First-principles data

crystal, case, method, remark, "ε(0/-1) − E_VBM, 4H-SiC [eV]", E_CBM − ε(0/-1) in 4H-SiC [eV], 0/-1 CTL referenced to the VBM of amorphous SiO2 [eV], conduction band minimum of amorphous SiO2 minus the (0/-1) charge transition level [eV]
Si3≡C• dangling bond near the SiO2/4H-SiC(1-100) interface, "4H-SiC side, 0.4 Å from interface no. 1", HSE06, one site in one model; this method failed its lab check, 1.78, 1.35, 3.93, 3.54